Simulation summary

With r²SCAN with HSE06 band edges + a polaron self-interaction correction, we obtain for Al_i in ceria (CeO2) (remark: r2SCAN misplaces the host's 4f levels; a lower state may be missing; the host's gap may be too narrow) a transition level ε(3+/2+) measured from the VBM of 2.99 eV and a transition level ε(3+/2+) measured down from the CBM of 0.63 eV.

With DD-r²SCAN, we obtain for Pt_Si in quartz (SiO2) (P3221, No. 154) (energetically preferred configuration in each charge state) (remark: a doubtful state; not checked against measurements) a transition level ε(0/-) measured from the VBM of 4.75 eV.

Calculations on an adatom of Cu on free-standing monolayer h-BN with r²SCAN+rVV10 (remark: such values missed their lab check) yield a transition level ε(+/0) measured from the VBM of 0.71 eV, an ε(+1/0) vs. vacuum of -5.33 eV, a transition level ε(0/-) measured from the VBM of 4.08 eV and an ε(0/-1) vs. vacuum of -1.96 eV.

Calculations on interstitial W in wurtzite CdS (P63mc) with r²SCAN+rVV10 with HSE06 band edges (remark: a lower state may be missing; spin-orbit coupling matters here, and is left out; less sure for a partly filled d or f shell; an unsure finite-size correction; a charge may not be stable) yield a transition level ε(3+/2+) measured from the VBM of 1.49 eV and a transition level ε(3+/2+) measured down from the CBM of 0.73 eV.

With G₀W₀@r²SCAN + r²SCAN relaxation energies, we obtain for Nb on Ge's site in GeSi3 (P-4m2) (an ordered alloy) (remark: less sure for a partly filled d or f shell; a charge may not be stable; not converged with the cell's size; not checked against measurements) a transition level ε(+/0) measured from the VBM of 0.36 eV.

Calculations on Zn_Ga in monoclinic ZnGaInO4 (P2/m, No. 10) (cation-ordered structure, total magnetic moment 1 μB for q = 0 and 0 μB for q = -1) with HSE06 yield a transition level ε(0/-) measured from the VBM of 0.64 eV and a transition level ε(0/-) measured down from the CBM of 2.38 eV.

With HSE06, we obtain for C_N in w-AlN (remark: the host's gap may be too narrow; not checked against measurements) a transition level ε(+/0) measured from the VBM of 0.68 eV, a transition level ε(+/0) measured down from the CBM of 4.92 eV, a transition level ε(0/-) measured from the VBM of 1.67 eV and a transition level ε(0/-) measured down from the CBM of 3.93 eV.

Calculations on C_O in B-Ta2O5 (C2/c, No. 15) (8f position, CN = 2 (Ta), average neighbour distance 1.92 Å) with G₀W₀@r²SCAN + r²SCAN relaxation energies (remark: the host's gap is unsure; not converged with the cell's size; not checked against measurements) yield a transition level ε(2+/+) measured from the VBM of 3.40 eV.

Calculations on N_i in β-Si3N4 (energetically preferred configuration in each charge state) with DD-r²SCAN (remark: not checked against measurements) yield a transition level ε(0/-) measured from the VBM of 2.70 eV, a pressure dependence of the (0/-1) level above E_V, d(E_T − E_V)/dP of -25 meV/GPa and a rate of change with pressure of E_C − E_T for the (0/-1) level of 39 meV/GPa.

Calculations on free-standing 1T-HfS2 monolayer with Ge at the S site with r²SCAN+rVV10 with spin–orbit coupling (remark: depends on the cell's size; such values missed their lab check) yield a transition level ε(+/0) measured from the VBM of 1.10 eV, a transition level ε(+/0) measured down from the CBM of 0.47 eV and an ε(+1/0) vs. vacuum of -5.54 eV.

Calculations on Zn on Sn's site in free-standing monolayer SnS (puckered) with rev-vdW-DF2 (remark: one charge is never the lowest in HSE06 (negative U); such values missed their lab check) yield a transition level ε(0/-) measured from the VBM of 1.77 eV, a transition level ε(0/-) measured down from the CBM of -0.26 eV, an ε(0/-1) vs. vacuum of -3.02 eV, a transition level ε(-/2-) measured from the VBM of 1.80 eV, a transition level ε(-/2-) measured down from the CBM of -0.29 eV and an ε(-1/-2) vs. vacuum of -2.99 eV.

Calculations on Si_Hf in triclinic ZrHfO4 (P-1, No. 2) (ordered phase of the alloy) with DD-RSH-CAM (remark: a charge may not be stable) yield a transition level ε(0/-) measured from the VBM of 5.44 eV, a transition level ε(0/-) measured down from the CBM of 1.08 eV, a transition level ε(-/2-) measured from the VBM of 5.63 eV and a transition level ε(-/2-) measured down from the CBM of 0.88 eV.